Compound; Symmetry; Method; Shear modulus [GPa]; Young's modulus [GPa]; measured
MnFeSn intermetallic; Pnma; r²SCAN; 27; 70; -
manganese scandium oxide MnScO3; R3m; r²SCAN; 62; 168; -
calcium lanthanum nickel nitride CaLaNiN2; I4mm; GGA-PBEsol; 51; 131; -
Cd3TeSe2; Fdd2; r²SCAN+rVV10; 14; 39; -
TiFeBe4; P-6m2; r²SCAN; 101; 239; -
magnesium aluminate (MgAl2O4); I-4; r²SCAN; 48; 125; "MgAl2O4 (Fd-3m): Young's modulus = 260 GPa (ceramic); MgAl2O4 (spinel, Fd-3m): shear modulus = 108 GPa (single crystal, 298 K, Hill average from single-crystal elastic constants)"
titanium iron gallium silicide Ti3Fe3GaSi2; P-62m; r²SCAN; 88; 220; -
C2N2Se2; P212121; r²SCAN+rVV10; 5; 14; -
molybdenum manganese aluminum germanide Mo2MnAlGe5; C2; GGA-PBEsol; 114; 281; -
FeCo2RhPd2 intermetallic; Amm2; r²SCAN; 81; 212; -
yttrium titanium molybdenum oxide Y2Ti3Mo5O24; P1; r²SCAN+rVV10; 40.1; 99; -
Pb5HfO8; P2/m; r²SCAN+rVV10; 14; 39; -
MgB2C6; P21/c; r²SCAN; 104; 255; -
vanadium platinum tin antimonide V2PtSnSb2; Cmcm; r²SCAN; 35; 93; -
Be6SiC4; R3m; r²SCAN; 184; 418; -
nickel manganese oxide Ni7Mn23O40; P-1; r²SCAN+U; 56; 151; -